An O atom (bonded to 2 In, 1 Ga and 1 Zn; to 2 In and 1 Ga without the defect; 3.64 Å from the defect) at an O vacancy holding two H (charge +2; as one H on metal and a hydroxyl; the missing O was bonded to 2 Ga and 2 Zn; nearest metals Ga at 1.8 Å, Ga at 1.9 Å, Zn at 2.6 Å, Zn at 3.4 Å and Zn at 3.6 Å) in amorphous InGaZnO4 of low density (5.24 g/cm³) was studied in HSE06 on r2SCAN geometries (remark: such values missed their lab check; a learned potential made the glass; includes a lasting rearrangement of the glass), where its NQCC C_Q for ¹⁷O equals -3.91 MHz.